Calculated properties

According to DD-r2SCAN, Bi on Si's site next to Se on Si's site in diamond cubic Si (Fd-3m) (net spin 0 μB at charge +1 and 1 μB at charge 0) (remark: it has rearranged away from the named sites; such barriers missed their lab check, and real ones can be far lower) has a non-radiative electron-capture barrier by Marcus theory, starting from charge state +1 of 0.14 eV.

At the DFT-HSE06 level, C on O's site in rutile SnO2 (P42/mnm) (net spin 1 μB at charge +5 and 0 μB at charge +4, in a metastable form at charge +5) (remark: it has rearranged away from the named sites; one charge is never the lowest (negative U); the same atoms are lower as another defect; a lower electronic state was found; an unsure charge correction; such barriers missed their lab check, and real ones can be far lower) shows a non-radiative electron-capture barrier by Marcus theory, starting from charge state +5 of 0.07 eV, an E<sub>b</sub>,p (classical, CC diagram, q = +4 before capture) of 0.18 eV and a Marcus barrier height for hole trapping at the defect with charge +4 of 0.11 eV.

According to DFT-HSE06, Zn substituting for Y (ZnY) in cubic yttrium sesquioxide (on the Y site with 6 O neighbours at a mean 2.28 Å, net spin 3 μB at charge +2 and 2 μB at charge +1, in a metastable form at charge +1) (remark: the same atoms are lower as another defect; the spin is unsure; the carrier changes its orbital on the way; the host also self-traps holes; from an extrapolated curve; such barriers missed their lab check, and real ones can be far lower) has a Marcus barrier height for hole trapping at the defect with charge +1 of 0.09 eV.

At the DFT-HSE06 level, substitutional Se (SeC) in diamond (carbon) (net spin 1 μB at charge +1 and 0 μB at charge 0) (remark: such barriers missed their lab check, and real ones can be far lower) shows a non-radiative electron-capture barrier by Marcus theory, starting from charge state +1 of 0.65 eV.

According to HISS, Pt on Si's site in 3C-SiC (F-43m) (net spin 1 μB at charge +1 and 2 μB at charge 0) (remark: the spin is unsure; the carrier changes its orbital on the way; such barriers missed their lab check, and real ones can be far lower) has a non-radiative electron-capture barrier by Marcus theory, starting from charge state +1 of 0.86 eV and a Marcus barrier height for hole trapping at the defect with charge 0 of 0.95 eV.

According to DFT-r2SCAN, N substituting for S (NS) in zinc-blende ZnS (F-43m) (net spin 1 μB at charge +2 and 0 μB at charge +1) (remark: it has rearranged away from the named sites; one charge would lose its carrier to a band; from an extrapolated curve; such barriers missed their lab check, and real ones can be far lower) has a non-radiative electron-capture barrier by Marcus theory, starting from charge state +2 of 1.75 eV, an E<sub>b</sub>,p (classical, CC diagram, q = +1 before capture) of 0.47 eV and a Marcus barrier height for hole trapping at the defect with charge +1 of 0.40 eV.

At the DFT-r2SCAN level, Fe substituting for Hf (FeHf) in HfZrO<sub>4</sub> (hafnium zirconate) (Pc) (net spin 4 μB at charge +2 and 5 μB at charge +1, in a metastable form at charge +2) (remark: the same atoms are lower as another defect; may be a broken-symmetry spin state; the spin is unsure; a lower electronic state was found; the carrier changes its orbital on the way; the host also self-traps holes; from an extrapolated curve; such barriers missed their lab check, and real ones can be far lower) shows a Marcus barrier height for hole trapping at the defect with charge +1 of 0.09 eV.

At the DFT-r2SCAN level, Co substituting for Ga (CoGa) in β-gallium sesquioxide (on the Ga site with 6 O neighbours at a mean 2.00 Å, net spin 2 μB at charge 0 and 3 μB at charge -1, in a metastable form at charge 0) (remark: a lower electronic state was found; the host also self-traps holes; such barriers missed their lab check, and real ones can be far lower) shows a Marcus barrier height for hole trapping at the defect with charge -1 of 0.16 eV.